crystal	space group	system	functional	remark	result
Ru(hfac)2(CO)2 adsorbed on Ru(0001) precovered with 23.9 B per nm²	-	1.59 nm² cell, hfac: hexafluoroacetylacetonate	rev-vdW-DF2	the search may have missed a lower arrangement of the layer	length of the longest C-F bond within the adsorbed species 1.37 angstrom
bare La$_{2}$O$_{3}$(0001) in its hexagonal polymorph	-	ordered monolayer of the sulfonic acid C10H5F17O3S (R-SO3H → RSO3* + H*, R = 1H,1H,2H,2H-perfluorodecyl, H* on a surface anion), coverage 2.99 molecules nm⁻², 2 per surface cell	rev-vdW-DF2	this kind of calculation missed its lab check; includes a rearrangement of the surface	molecular layer thickness, taken as the vertical distance from the uncoated surface's top atom to the layer's top atom, H not counted 13.2 angstrom
zircon (ZrSiO$_{4}$)	-	F$_{\mathrm{O}}$–P$_{\mathrm{Si}}$ pair, q = 0	r²SCAN	-	q$_{Bader}$(O) for one atom 1.5 Å from the defect center -1.47 e; average Bader charge of 2 O atoms 1.8 Å from the defect center -1.46 e; q$_{Bader}$(Zr) for one atom 2.8 Å from the defect center 2.78 e; average Bader charge of 2 O atoms 3.1 Å from the defect center -1.48 e; average Bader charge of 2 O atoms 3.5 Å from the defect center -1.48 e; q$_{Bader}$(Zr) for one atom 3.5 Å from the defect center 2.76 e
beta-Si3N4	P63/m	Pd on Si's site, charge -3, spin 1/2, about C1 symmetry	r2SCAN on HSE06 geometries	-	total spin-up minus spin-down population of the N atoms 0.33 electrons; total spin-up minus spin-down population of the Pd atoms 0.62 electrons; total spin-up minus spin-down population of the Si atoms 0.05 electrons
surface obtained from bare rutile GeO$_{2}$(110) by removing 2.8 O per nm² and incorporating 2 Cl for every O lost	-	simulation cell with a 1.07 nm² cross-section parallel to the surface	r2SCAN+rVV10	from a provisional projection; sensitive to the slab's thickness	initial mean ICOHP of intact Ge–O backbonds, surface Ge later bonded to 1 added Cl -5.55 eV; mean ICOHP of the intact Ge–O back bonds after modification, for surface Ge bonded to 1 added Cl -5.55 eV
amorphous In-Ga-Zn oxide (In:Ga:Zn = 1:3:2)	-	O atom (bonded to 1 In, 2 Ga and 1 Zn; 3.98 Å from the defect) at interstitial H (charge -1; as a hydroxyl; nearest metals Ga at 2.4 Å, Zn at 2.5 Å, In at 2.6 Å, Zn at 2.8 Å and Zn at 2.8 Å)	r²SCAN	such values missed their lab check; a learned potential made the glass; metals trap two of the electrons, and in HSE06 such forms are almost never as stable as charge +1	¹⁷O quadrupole coupling constant (C_Q) -1.12 MHz; electric field gradient asymmetry parameter 0.85
Si$_{2}$H$_{6}$(ads) → SiH$_{3}$SiH$_{2}$(ads) + H(ads) on C54 TiSi$_{2}$(111) (Si termination, C$_{6}$H$_{6}$ precoverage 1.7 nm⁻²)	-	1.82 nm² of surface per periodic cell	harmonic transition-state theory on r2SCAN+rVV10//rev-vdW-DF2	the same calculation in rev-vdW-DF2 missed its lab check on clean surfaces' barriers; an adsorbed state may be short-lived; it may split as it lands	log10(k$_{f}$/s⁻¹) at 200 °C 11.4; log10(k$_{f}$/s⁻¹) at 300 °C 11.6; log10(k$_{f}$/s⁻¹) at 400 °C 11.8
a-In-Ga-O (cation ratio In:Ga = 1:2)	-	In atom (bonded to 6 O; 3.21 Å from the defect) at interstitial H (charge -1; as a hydroxyl; nearest metals Ga at 2.4 Å, Ga at 2.5 Å, Ga at 2.8 Å, In at 2.9 Å and In at 3.2 Å)	r²SCAN	not checked against measurements; a learned potential made the glass; metals trap two of the electrons, and in HSE06 such forms are almost never as stable as charge +1; includes a lasting rearrangement of the glass; without the cell's charged background, about 0.2 eV higher per unit of positive charge; with the core hole its sign may differ	initial-state In 1s core-level binding energy shift relative to the In average in the defect-free film -0.25 eV; defect-induced initial-state shift in the In 1s binding energy of the same atom -0.07 eV